HSE06 ΔSCF on r²SCAN geometries predicts that a Zn atom (neighbours O at 1.92, 1.94 and 2.09 Å; H at 1.76 Å; nearest metal Zn at 2.95 Å; 1.76 Å from the defect) at an O vacancy holding two H (charge +2; as one H on metal and a hydroxyl; the missing O was bonded to 3 In and 1 Zn; nearest metals Zn at 2.1 Å, In at 2.1 Å, In at 2.2 Å, In at 2.7 Å and Zn at 2.8 Å) in amorphous In-Zn oxide (In:Zn = 1:3) (remark: not checked against measurements; a learned potential made the glass; without the cell's charged background, about 0.2 eV higher per unit of positive charge) has a ΔE<sub>B</sub>(Zn 2p) with respect to the pristine-film Zn average of 0.25 eV.